DFT results

N$_2$TiW (P4/mmm)
functional: DFT (r2SCAN)
rigidity modulus: 129 GPa
Young's modulus E: 343 GPa

ReN (P63/mmc)
functional: DFT (r2SCAN)
rigidity modulus: 251 GPa
Young's modulus E: 629 GPa

Al$_3$B$_8$CuMn$_8$ (P2/m)
functional: DFT (r2SCAN)
rigidity modulus: 133 GPa
Young's modulus E: 306 GPa

SrGe2 (P-3m1)
functional: DFT (r2SCAN)
rigidity modulus: 33 GPa
Young's modulus E: 81 GPa

Cd$_2$Fe$_2$S$_{10}$Zn$_5$ (P$\bar{4}$)
functional: r2SCAN+rVV10
rigidity modulus: 24 GPa
Young's modulus E: 62 GPa

MgHg2Se3 (Imm2)
functional: r2SCAN+rVV10
rigidity modulus: 14 GPa
Young's modulus E: 38 GPa

HSSc (P$\bar{6}$m2)
functional: r2SCAN+rVV10
rigidity modulus: 91 GPa
Young's modulus E: 216 GPa

C$_4$Hf$_4$Nb (I4/m)
functional: DFT (r2SCAN)
rigidity modulus: 142 GPa
Young's modulus E: 348 GPa

AuCdS$_2$ (P$\bar{1}$)
functional: DFT (r2SCAN)
rigidity modulus: 17 GPa
Young's modulus E: 45 GPa

As$_2$FeTi (P$\bar{3}$m1)
functional: DFT (r2SCAN)
rigidity modulus: 25 GPa
Young's modulus E: 68 GPa

BiCdLi (F$\bar{4}$3m)
functional: r2SCAN+D4
rigidity modulus: 20 GPa
Young's modulus E: 52 GPa

Y6Al2O (Fm-3m)
functional: DFT (r2SCAN)
rigidity modulus: 36 GPa
Young's modulus E: 92 GPa

Co$_3$O$_{14}$TiY$_4$ (R$\bar{3}$m)
functional: r2SCAN+U
rigidity modulus: 106 GPa
Young's modulus E: 271 GPa

Mn2FePt (P4/mmm)
functional: DFT (r2SCAN)
rigidity modulus: 88 GPa
Young's modulus E: 222 GPa

MgNaScTe$_3$ (R3m)
functional: DFT (r2SCAN)
rigidity modulus: 17 GPa
Young's modulus E: 44 GPa

AsBa$_2$ (I4/mmm)
functional: r2SCAN+rVV10
rigidity modulus: 14 GPa
Young's modulus E: 36 GPa